First-principles data

AlSbO4 [C2221], at 1.5 GPa
functional: HSE06@PBE
theoretical band gap: 4.40 eV

orthorhombic Co2 K2 O7 Zn4 [Pnnm]
functional: DFT-r2SCAN
theoretical gap between filled and empty bands at the mesh's k-points, which can be wider than the band gap (0 if under 0.1 eV): 0.32 eV

orthorhombic Ge2 Nb1 Si2 Ti3 [Pmmm], under uniaxial strain of -2% in the [001] direction
functional: DFT (LDA)
density of states within about 0.2 eV of the Fermi level: 0.590 states/eV per atom
energy relative to the unstrained cell: 2.549 meV/atom
uniaxial stress, positive in tension: -2.756 GPa

orthorhombic ordered Sn<sub>0.5</sub>Si<sub>0.5</sub>O<sub>2</sub> [Cmmm], at the lattice parameters of SnGeO<sub>4</sub>
functional: HSE06@PBE
theoretical band gap: 2.53 eV